Calculated properties

## Si-I, Ta_{i}, charge +1, spin 1, about C3v symmetry, nucleus: Si with 4 Si at 2.34 to 2.35 Å, 4.54 Å from the atom with the most spin, mean of 6 alike
r²SCAN on HSE06 geometries results
remark: the ground state is unsure; sensitive to the k-mesh
site spin magnetisation (Voronoi-cell integration): 0.005 electrons